Computed values

Randomly distributed substitutional Ga on W sites in W in Im-3m, No. 229 (concentration of 12.0 per 100 host sites) was studied in PBEsol, where its d_min(Ga–Ga) equals 2.71 Å, its minimum interatomic distance r_min for Ga-W pairs equals 2.67 Å and its d_min(W–W) equals 2.62 Å.